Simulation summary

rev-vdW-DF2 predicts that SiBrCH3 adsorbed on the Si-terminated Mo3Si(110) surface (remark: some starts fell apart, so it may be short-lived) has a shortest bond from adsorbate Si to surface Si of 2.36 Å, a shortest bond from adsorbate Si to surface Mo of 2.46 Å, a shortest bond from adsorbate Br to surface Mo of 2.82 Å, a C-H bond length within the adsorbate of 1.10 Å, a C-Si bond length within the adsorbate of 1.88 Å and a Si-Br bond length within the adsorbate of 2.42 Å.

PBEsol on HSE06 geometries gives interstitial C in β-Si3N4 (P63/m) (charge +3, spin 1/2, about Cs symmetry, nucleus: Si with 4 N at 1.72 to 1.75 Å, 4.32 Å from the atom with the most spin) (remark: the isotropic part lacks core polarization) an isotropic ²⁹Si hyperfine coupling a of -16.7 MHz and an axial ²⁹Si hyperfine coupling b (A∥ = a + 2b) of -1.73 MHz.

rev-vdW-DF2 predicts that CH2CHCHCH2* + O* → CH2CHCHCH* + OH* on Rh(111) has a C-H distance in the transition state (breaking bond) of 1.43 Å, a H-O distance in the transition state (forming bond) of 1.29 Å, a magnitude of the transition state's imaginary frequency (rigid slab) of 1652 cm-1, a net Bader charge on the adsorbate in the transition state of -0.84 e and a zero-point correction to the forward barrier of -0.21 eV.

PBEsol on HSE06 geometries gives interstitial H (charge -1; 0.6 Å into the amorphous SiO2 from the interface at the Si face (0001) of 4H-SiC; nearest its centre are H at 0.0 Å, Si at 1.5 Å and O at 2.7 Å) in a stack of 4H-SiC slab with SiO2-covered polar surfaces (remark: atoms' shifts narrowly missed their lab check; one small model of the interface) an initial-state O 1s binding-energy shift caused by the defect (one atom 2.8 Å from the defect's centre) of -0.39 eV, an initial-state O 1s binding-energy shift caused by the defect (one atom 2.9 Å from the defect's centre) of -0.37 eV, an initial-state O 1s binding-energy shift caused by the defect (mean over 2 atoms 3.1 Å from the defect's centre) of -0.39 eV, an initial-state C 1s binding-energy shift caused by the defect (one atom 3.1 Å from the defect's centre) of -1.76 eV, an initial-state Si 2p binding-energy shift caused by the defect (mean over 2 atoms 3.2 Å from the defect's centre) of -0.81 eV and an initial-state Si 2p binding-energy shift caused by the defect (one atom 3.3 Å from the defect's centre) of -0.43 eV.